Crystal  Space group  Case  experiment  Method  Remark  Result
Co<sub>3</sub>Fe<sub>3</sub>Pt<sub>2</sub>  Fmmm  -  -  EAM (force field)  -  G<sub>H</sub> 44.32 GPa; polycrystalline Young's modulus (Hill) 122.8 GPa; Poisson's ratio (Hill) 0.385; longitudinal sound velocity v<sub>l</sub> (polycrystalline) 4.296 km s⁻¹; v<sub>t</sub> (polycrystal) 1.857 km s⁻¹; Debye temperature derived from elastic moduli 273.8 K
Ir5Pt  Cmmm  (010) surface, 17.3 Å film  -  hybrid DFT (HSE06)  -  N(E) within ~0.2 eV of E<sub>F</sub> 0.882 states/eV per atom
FePt  C2/m  -  FePt (CuAuI type, P4/mmm): ordered moment = 2.8 μB (for Fe, 300 K, atomically ordered)  PBEsol+SOC  -  N(E) within ~0.2 eV of E<sub>F</sub> 0.847 states/eV per atom; largest atomic spin magnetic moment 2.814 μ_B; magnitude of the largest atomic orbital magnetic moment 0.059 μ_B
Ga<sub>2</sub>VZn(100)  I-4m2  7.3 Å thick  -  DFT (PBEsol)  -  mean nearest-neighbour (NN) spacing 2.539 Å; height difference between the highest and lowest nuclei in the film 5.945 Å; shortest nearest-neighbor distance 2.517 Å
Ca<sub>2</sub>In<sub>3</sub>Pd<sub>2</sub>  C2/m  -  -  DFT (r2SCAN)  -  N(E) within ~0.2 eV of E<sub>F</sub> 0.405 states/eV per atom
CuTiGe  Pnma  -  -  r2SCAN+SOC  -  N(E) within ~0.4 eV of E<sub>F</sub> 0.588 states/eV per atom
CoAg  P-3m1  -  -  hybrid DFT (HSE06)  -  N(E) within ~0.2 eV of E<sub>F</sub> 0.213 states/eV per atom; degree of spin polarisation around E<sub>F</sub> 0.27 %; largest atomic spin magnetic moment 2.216 μ_B
AuBaSb  P6<sub>3</sub>/mmc  Y replacing Ba, sublattice concentration 1/8  -  DFT (PBEsol)  doubtful  total spin magnetic moment of the cell 0.326 μ_B; largest atomic spin magnetic moment 0.058 μ_B